DFT results

Within PBE+U, BaMn3O7 (Pmmn) is found to have a ΔEf of -1.88 eV per atom.
BiNiO2S (Pmm2) was studied in rev-vdW-DF2, where its ΔEf equals -0.61 eV per atom.
Within r2SCAN, In2AlGaSb2As2 (Fmm2) (remark: doubtful: it includes the strain energy of another functional's geometry) is found to have a ΔEf of -0.31 eV per atom.
ordered CoGe0.5Si0.5 (P21) was studied in PET-OMat-S (machine-learned potential), where its ΔEf equals -0.38 eV per atom.
Within PBE, Y3Cr6Co7C2 (P6/mmm) is found to have a ΔEf of 0.04 eV per atom.
Sr2RuNbO6 (P4/mmm) was studied in PBEsol, where its ΔEf equals -2.49 eV per atom.
Within rev-vdW-DF2, ZrPtS4 (P2/m) is found to have a ΔEf of -1.00 eV per atom.
Within r2SCAN, CaSc2TiO6 (Imm2) (remark: doubtful: it includes the strain energy of another functional's geometry) is found to have a ΔEf of -3.52 eV per atom.